Relaxed structures from a DFT study of (CH3)3CNH2 adsorbed on Ir(111) precovered with 6.8 Cl per nm²

They can include metastable forms and reference structures, such as a clean host or a free molecule. Learned potentials proposed many of the starting structures, and made any amorphous part.

A slab (C4Cl7H11Ir96N), relaxed in rev-vdW-DF2 with the first 64 atoms held:
119
Lattice="10.9144 0 0 -5.4572 9.4522 0 0 0 30" pbc="T T F"
Ir 1.364 0.788 6
Ir 4.093 0.788 6
Ir 6.822 0.788 6
Ir 9.55 0.788 6
Ir 0 3.151 6
Ir 2.729 3.151 6
Ir 5.457 3.151 6
Ir 8.186 3.151 6
Ir -1.364 5.514 6
Ir 1.364 5.514 6
Ir 4.093 5.514 6
Ir 6.822 5.514 6
Ir -2.729 7.877 6
Ir 0 7.877 6
Ir 2.729 7.877 6
Ir 5.457 7.877 6
Ir 0 0 8.228
Ir 2.729 0 8.228
Ir 5.457 0 8.228
Ir 8.186 0 8.228
Ir -1.364 2.363 8.228
Ir 1.364 2.363 8.228
Ir 4.093 2.363 8.228
Ir 6.822 2.363 8.228
Ir -2.729 4.726 8.228
Ir 0 4.726 8.228
Ir 2.729 4.726 8.228
Ir 5.457 4.726 8.228
Ir -4.093 7.089 8.228
Ir -1.364 7.089 8.228
Ir 1.364 7.089 8.228
Ir 4.093 7.089 8.228
Ir 0 1.575 10.456
Ir 2.729 1.575 10.456
Ir 5.457 1.575 10.456
Ir 8.186 1.575 10.456
Ir -1.364 3.938 10.456
Ir 1.364 3.938 10.456
Ir 4.093 3.938 10.456
Ir 6.822 3.938 10.456
Ir -2.729 6.301 10.456
Ir 0 6.301 10.456
Ir 2.729 6.301 10.456
Ir 5.457 6.301 10.456
Ir -4.093 8.665 10.456
Ir -1.364 8.665 10.456
Ir 1.364 8.665 10.456
Ir 4.093 8.665 10.456
Ir 1.364 0.788 12.684
Ir 4.093 0.788 12.684
Ir 6.822 0.788 12.684
Ir 9.55 0.788 12.684
Ir 0 3.151 12.684
Ir 2.729 3.151 12.684
Ir 5.457 3.151 12.684
Ir 8.186 3.151 12.684
Ir -1.364 5.514 12.684
Ir 1.364 5.514 12.684
Ir 4.093 5.514 12.684
Ir 6.822 5.514 12.684
Ir -2.729 7.877 12.684
Ir 0 7.877 12.684
Ir 2.729 7.877 12.684
Ir 5.457 7.877 12.684
Ir 5.462 0.015 14.893
Ir -1.344 2.35 14.895
Ir 1.374 2.373 14.894
Ir 4.084 2.359 14.948
Ir 6.818 2.365 14.918
Ir -2.73 4.728 14.921
Ir 2.723 4.718 14.916
Ir 5.458 4.73 14.861
Ir -1.373 7.076 14.894
Ir 1.37 7.088 14.866
Ir 4.103 7.111 14.925
Ir -2.71 9.44 14.906
Ir 5.454 9.441 14.902
Ir 8.175 0.004 14.959
Ir -0.007 4.731 14.957
Ir -4.094 7.105 14.954
Ir 0 1.575 17.03
Ir 6.79 3.958 17.033
Ir 2.732 6.31 17.039
Ir -1.375 8.668 17.045
Ir 2.754 1.581 17.071
Ir 8.203 1.584 17.09
Ir -1.351 3.921 17.093
Ir 4.08 3.951 17.078
Ir 0.012 6.275 17.068
Ir 5.439 6.31 17.084
Ir -4.09 8.644 17.091
Ir 1.387 8.666 17.07
Ir 5.466 1.571 17.157
Ir 1.371 3.949 17.16
Ir -2.723 6.293 17.158
Ir 4.078 8.651 17.245
Cl 1.538 0.729 19.037
Cl 5.408 4.697 19.018
Cl 0.023 7.85 18.958
Cl 8.819 2.797 19.157
N 3.836 9.009 19.397
H 2.88 9.398 19.413
Cl 5.455 1.535 19.5
Cl 1.374 4.041 19.488
Cl -2.66 6.261 19.487
H 3.279 6.378 19.468
H 9.901 0.37 19.571
H 5.856 7.302 19.926
C 3.073 6.881 20.431
H 2.006 7.136 20.456
C 3.952 8.107 20.617
C 5.413 7.741 20.828
H -4.903 8.621 21.108
H 3.263 6.146 21.227
H 5.499 7.004 21.638
H 2.388 9.244 21.651
C 3.438 8.943 21.8
H 9.504 0.397 21.943
H 3.494 8.347 22.722

A slab (C4Cl7H11Ir96N), relaxed in rev-vdW-DF2 with the first 64 atoms held:
119
Lattice="10.9144 0 0 -5.4572 9.4522 0 0 0 30" pbc="T T F"
Ir 1.364 0.788 6
Ir 4.093 0.788 6
Ir 6.822 0.788 6
Ir 9.55 0.788 6
Ir 0 3.151 6
Ir 2.729 3.151 6
Ir 5.457 3.151 6
Ir 8.186 3.151 6
Ir -1.364 5.514 6
Ir 1.364 5.514 6
Ir 4.093 5.514 6
Ir 6.822 5.514 6
Ir -2.729 7.877 6
Ir 0 7.877 6
Ir 2.729 7.877 6
Ir 5.457 7.877 6
Ir 0 0 8.228
Ir 2.729 0 8.228
Ir 5.457 0 8.228
Ir 8.186 0 8.228
Ir -1.364 2.363 8.228
Ir 1.364 2.363 8.228
Ir 4.093 2.363 8.228
Ir 6.822 2.363 8.228
Ir -2.729 4.726 8.228
Ir 0 4.726 8.228
Ir 2.729 4.726 8.228
Ir 5.457 4.726 8.228
Ir -4.093 7.089 8.228
Ir -1.364 7.089 8.228
Ir 1.364 7.089 8.228
Ir 4.093 7.089 8.228
Ir 0 1.575 10.456
Ir 2.729 1.575 10.456
Ir 5.457 1.575 10.456
Ir 8.186 1.575 10.456
Ir -1.364 3.938 10.456
Ir 1.364 3.938 10.456
Ir 4.093 3.938 10.456
Ir 6.822 3.938 10.456
Ir -2.729 6.301 10.456
Ir 0 6.301 10.456
Ir 2.729 6.301 10.456
Ir 5.457 6.301 10.456
Ir -4.093 8.665 10.456
Ir -1.364 8.665 10.456
Ir 1.364 8.665 10.456
Ir 4.093 8.665 10.456
Ir 1.364 0.788 12.684
Ir 4.093 0.788 12.684
Ir 6.822 0.788 12.684
Ir 9.55 0.788 12.684
Ir 0 3.151 12.684
Ir 2.729 3.151 12.684
Ir 5.457 3.151 12.684
Ir 8.186 3.151 12.684
Ir -1.364 5.514 12.684
Ir 1.364 5.514 12.684
Ir 4.093 5.514 12.684
Ir 6.822 5.514 12.684
Ir -2.729 7.877 12.684
Ir 0 7.877 12.684
Ir 2.729 7.877 12.684
Ir 5.457 7.877 12.684
Ir 0.004 0.013 14.898
Ir -1.35 2.351 14.898
Ir 4.097 2.376 14.905
Ir 6.819 2.353 14.884
Ir -2.719 4.74 14.893
Ir -0.006 4.711 14.898
Ir 2.744 4.717 14.911
Ir -4.073 7.086 14.891
Ir 1.369 7.097 14.908
Ir 4.094 7.085 14.875
Ir -2.736 9.444 14.904
Ir 0.012 9.445 14.902
Ir 1.383 2.367 14.955
Ir 5.477 4.735 14.951
Ir -1.34 7.102 14.956
Ir 2.734 9.448 14.979
Ir 5.5 1.582 17.039
Ir -1.353 3.938 17.034
Ir 2.767 6.316 17.04
Ir -4.07 8.669 17.043
Ir 8.183 1.543 17.091
Ir 0.026 1.581 17.141
Ir 2.742 1.578 17.076
Ir 1.378 3.939 17.084
Ir 6.813 3.947 17.07
Ir -2.695 6.307 17.142
Ir 0.017 6.288 17.081
Ir 5.468 6.278 17.075
Ir -1.353 8.662 17.084
Ir 4.084 8.67 17.089
Ir 4.116 3.943 17.153
Ir 1.4 8.645 17.258
Cl 8.157 3.186 18.977
Cl 5.531 7.883 18.969
Cl 3.644 0.575 19.129
Cl 0.7 5.096 19.123
N 0.985 8.511 19.415
Cl 0.217 1.676 19.466
Cl 4.229 4.023 19.481
Cl -2.537 6.421 19.482
H 0.356 7.695 19.46
H 0.36 9.32 19.543
H 3.158 7.011 19.679
H 8.825 0.353 19.845
C 8.148 0.283 20.706
H 7.502 1.175 20.716
C 2.727 7.212 20.671
C 1.859 8.466 20.66
H 2.159 6.322 20.967
H 3.557 7.34 21.381
H 8.76 0.298 21.618
H 0.212 7.559 21.785
C 0.879 8.433 21.843
H 0.261 9.345 21.879
H 1.444 8.368 22.784

A slab (C4Cl7H11Ir96N), relaxed in rev-vdW-DF2 with the first 64 atoms held:
119
Lattice="10.9144 0 0 -5.4572 9.4522 0 0 0 30" pbc="T T F"
Ir 1.364 0.788 6
Ir 4.093 0.788 6
Ir 6.822 0.788 6
Ir 9.55 0.788 6
Ir 0 3.151 6
Ir 2.729 3.151 6
Ir 5.457 3.151 6
Ir 8.186 3.151 6
Ir -1.364 5.514 6
Ir 1.364 5.514 6
Ir 4.093 5.514 6
Ir 6.822 5.514 6
Ir -2.729 7.877 6
Ir 0 7.877 6
Ir 2.729 7.877 6
Ir 5.457 7.877 6
Ir 0 0 8.228
Ir 2.729 0 8.228
Ir 5.457 0 8.228
Ir 8.186 0 8.228
Ir -1.364 2.363 8.228
Ir 1.364 2.363 8.228
Ir 4.093 2.363 8.228
Ir 6.822 2.363 8.228
Ir -2.729 4.726 8.228
Ir 0 4.726 8.228
Ir 2.729 4.726 8.228
Ir 5.457 4.726 8.228
Ir -4.093 7.089 8.228
Ir -1.364 7.089 8.228
Ir 1.364 7.089 8.228
Ir 4.093 7.089 8.228
Ir 0 1.575 10.456
Ir 2.729 1.575 10.456
Ir 5.457 1.575 10.456
Ir 8.186 1.575 10.456
Ir -1.364 3.938 10.456
Ir 1.364 3.938 10.456
Ir 4.093 3.938 10.456
Ir 6.822 3.938 10.456
Ir -2.729 6.301 10.456
Ir 0 6.301 10.456
Ir 2.729 6.301 10.456
Ir 5.457 6.301 10.456
Ir -4.093 8.665 10.456
Ir -1.364 8.665 10.456
Ir 1.364 8.665 10.456
Ir 4.093 8.665 10.456
Ir 1.364 0.788 12.684
Ir 4.093 0.788 12.684
Ir 6.822 0.788 12.684
Ir 9.55 0.788 12.684
Ir 0 3.151 12.684
Ir 2.729 3.151 12.684
Ir 5.457 3.151 12.684
Ir 8.186 3.151 12.684
Ir -1.364 5.514 12.684
Ir 1.364 5.514 12.684
Ir 4.093 5.514 12.684
Ir 6.822 5.514 12.684
Ir -2.729 7.877 12.684
Ir 0 7.877 12.684
Ir 2.729 7.877 12.684
Ir 5.457 7.877 12.684
Ir -0.005 0.012 14.925
Ir 9.543 2.349 14.886
Ir 1.388 2.368 14.93
Ir 4.1 2.371 14.897
Ir 6.81 2.352 14.884
Ir -2.711 4.723 14.943
Ir 0.003 4.726 14.874
Ir 2.751 4.732 14.896
Ir 5.471 4.723 14.933
Ir -4.075 7.079 14.908
Ir 1.377 7.107 14.901
Ir 4.093 7.101 14.942
Ir -2.726 9.446 14.875
Ir 0.007 9.445 14.898
Ir -1.348 7.091 14.951
Ir 2.736 9.448 14.963
Ir 5.468 1.577 17.023
Ir 1.413 3.926 17.036
Ir 0.015 1.573 17.085
Ir 2.71 1.568 17.07
Ir 8.166 1.576 17.075
Ir -1.338 3.918 17.07
Ir 6.829 3.936 17.094
Ir -0.004 6.305 17.062
Ir 2.78 6.324 17.075
Ir 5.48 6.304 17.071
Ir -1.381 8.64 17.075
Ir -4.091 8.651 17.057
Ir 4.119 3.941 17.15
Ir -2.714 6.292 17.162
Ir 1.365 8.662 17.154
Ir 4.156 8.659 17.22
Cl 3.838 0.664 19.015
Cl 1.37 5.528 18.958
Cl 7.215 2.624 19.115
Cl -0.433 2.74 19.187
H -4.041 8.574 19.293
H 9.629 0.525 19.45
H 5.417 6.49 19.445
N 4.139 8.951 19.352
Cl 4.092 3.854 19.481
Cl -2.473 6.163 19.48
Cl 1.127 8.646 19.517
H 3.159 8.694 19.595
H 1.023 0.569 20.282
C -4.47 8.923 20.262
C 4.981 6.878 20.39
C 5.033 8.392 20.435
H 3.949 6.506 20.459
H -3.804 8.522 21.039
H 5.574 6.439 21.205
H 9.886 0.554 21.79
C 4.443 8.905 21.762
H 3.416 8.536 21.903
H 5.056 8.55 22.602
